First-principles data

[r²SCAN] TaMoC2 (P4/mmm): DOS within ~0.2 eV of E_F = 0.450 states/eV per atom, average band velocity magnitude at E_F = 7.069 10⁵ m/s, Hill shear modulus = 206.8 GPa, E_VRH = 516.2 GPa, elastic modulus C11 = 613.6 GPa, elastic modulus C12 = 286.4 GPa
[r²SCAN] bct Sn (I4/mmm): DOS within ~0.2 eV of E_F = 0.500 states/eV per atom, average band velocity magnitude at E_F = 16.20 10⁵ m/s, elastic modulus C11 = 58.68 GPa, elastic modulus C12 = 48.97 GPa, elastic modulus C13 = 49.96 GPa, elastic modulus C33 = 45.88 GPa
[PBE] FeNbS4 (P-6m2), ferromagnetic order: DOS within ~0.2 eV of E_F = 0.644 states/eV per atom, spin polarization near E_F = -13.85 %, maximum local spin moment = 1.597 Bohr magnetons
[PBEsol] InAlSe3 (P63/mmc) (remark: doubtful): DOS within ~0.2 eV of E_F = 0.014 states/eV per atom
[PBE] TiMoNb3Ru5 (Pm): DOS within ~0.2 eV of E_F = 0.687 states/eV per atom
[PBE] Mn6RuPtC2 (P4/mmm) (remark: doubtful): DOS within ~0.2 eV of E_F = 0.647 states/eV per atom, spin polarization near E_F = 24.63 %, maximum local spin moment = 3.359 Bohr magnetons
[PBEsol] bcc Fe: DOS within ~0.2 eV of E_F = 0.950 states/eV per atom, average band velocity magnitude at E_F = 4.122 10⁵ m/s, spin polarization near E_F = 45.84 %, Hill shear modulus = 100.9 GPa, E_VRH = 264.3 GPa, elastic modulus C11 = 328.2 GPa; vs experimental value: shear modulus = 81.6 GPa (293 K), Young's modulus = 207 GPa (ingot iron), C11 = 234 GPa (bcc, single crystal, 298 K)
[LDA] NiZnGa4 (C2/m), ε_biax = -2.25% in the (001) plane: DOS within ~0.2 eV of E_F = 0.320 states/eV per atom